Task: estimate the PBEsol result for NbVF<sub>6</sub> in I4/mmm (+2% isotropic strain within the (110) plane).
Answer: lattice strain perpendicular to the (110) planes -0.270 %

Q: What does PBEsol give for Co<sub>2</sub>Pt<sub>4</sub>AuCu in P4mm (-1.5% isotropic strain within the (110) plane)?
A: The lattice strain perpendicular to the (110) planes is 1.837 %.

Task: estimate the HSE06 result for Cs2HfBr5I in I4mm (+1% biaxial strain in the (110) plane).
Answer: lattice strain perpendicular to the (110) planes -0.897 %

Task: estimate the PBEsol result for Rh₂USi₂ in I4/mmm, #139 (+3.6% isotropic strain within the (110) plane).
Answer: lattice strain perpendicular to the (110) planes -1.410 %

Q: What does PBEsol give for YFeCd<sub>5</sub> in P4/mmm (-1.6% isotropic strain within the (110) plane) (remark: not the ground state)?
A: The lattice strain perpendicular to the (110) planes is 1.822 %.

Q: What does HSE06 give for magnesium acetylide in P4<sub>2</sub>/mnm (-0.75% isotropic strain within the (110) plane)?
A: The lattice strain perpendicular to the (110) planes is 0.213 %.

Q: What does r²SCAN give for RhIn<sub>3</sub> in P4<sub>2</sub>/mnm (+0.75% isotropic strain within the (110) plane)?
A: The lattice strain perpendicular to the (110) planes is -0.497 %.

Q: What does PBEsol give for RbKBrI in P4/mmm (-1.6% isotropic strain within the (110) plane)?
A: The lattice strain perpendicular to the (110) planes is 0.381 %.

Task: estimate the r²SCAN result for Ba<sub>3</sub>Sr<sub>5</sub>Ti<sub>8</sub>O<sub>24</sub> in P4/mmm (-1.5% isotropic strain within the (110) plane).
Answer: lattice strain perpendicular to the (110) planes 0.925 %

Q: What does r²SCAN give for Ti<sub>2</sub>Nb<sub>2</sub>MoNi in P4mm (-3% isotropic strain within the (110) plane)?
A: The lattice strain perpendicular to the (110) planes is 3.937 %.

Task: estimate the HSE06 result for CdPb<sub>4</sub>Se<sub>5</sub> in I4/mmm (+1% isotropic strain within the (110) plane).
Answer: lattice strain perpendicular to the (110) planes -0.167 %

Q: What does PBEsol give for TbTe in Fm-3m (-2% biaxial strain in the (110) plane) (remark: doubtful: the cells may be in different spin or electronic states, so their differences needn't come from the stated change)?
A: The lattice strain perpendicular to the (110) planes is 1.648 %.

Task: estimate the r²SCAN result for Hf<sub>3</sub>Mn<sub>2</sub>Pd in P4/mmm (+2% isotropic strain within the (110) plane).
Answer: lattice strain perpendicular to the (110) planes -1.743 %

Task: estimate the r²SCAN result for TaPd<sub>7</sub> in I4/mmm (-1.5% isotropic strain within the (110) plane).
Answer: lattice strain perpendicular to the (110) planes 1.415 %

Q: What does r²SCAN give for Y<sub>4</sub>Rh<sub>3</sub>Pt in P4/mmm (+1% isotropic strain within the (110) plane)?
A: The lattice strain perpendicular to the (110) planes is -1.084 %.

Task: estimate the r²SCAN result for famatinite-type Cu<sub>3</sub>AsSe<sub>4</sub> (+1.5% isotropic strain within the (110) plane).
Answer: lattice strain perpendicular to the (110) planes -1.306 %

Q: What does PBEsol give for Al₂Pd₅U in I4/mmm, #139 (+0.75% isotropic strain within the (110) plane)?
A: The lattice strain perpendicular to the (110) planes is -0.834 %.

Q: What does r²SCAN give for D022 niobium trialuminide in I4/mmm (-2% isotropic strain within the (110) plane)?
A: The lattice strain perpendicular to the (110) planes is 0.557 %.

Q: What does PBEsol give for FeIr<sub>3</sub>Ga<sub>2</sub> in P4/mmm (+1% isotropic strain within the (110) plane)?
A: The lattice strain perpendicular to the (110) planes is -0.938 %.

Task: estimate the r²SCAN result for HfTiCu in P4/nmm (+0.75% isotropic strain within the (110) plane).
Answer: lattice strain perpendicular to the (110) planes -0.737 %

Task: estimate the r²SCAN result for Hf<sub>2</sub>Ge in I4/mcm (-1.6% isotropic strain within the (110) plane).
Answer: lattice strain perpendicular to the (110) planes 1.054 %

Task: estimate the r²SCAN result for Ta<sub>6</sub>Mo in I4/mmm (-4.5% isotropic strain within the (110) plane).
Answer: lattice strain perpendicular to the (110) planes 5.359 %

Q: What does r²SCAN give for MgCdSc3Ag in I4/mmm (-2% biaxial strain in the (110) plane)?
A: The lattice strain perpendicular to the (110) planes is 2.448 %.

Q: What does r²SCAN give for Ti4NiAg in P4/mmm (+2% biaxial strain in the (110) plane)?
A: The lattice strain perpendicular to the (110) planes is -2.320 %.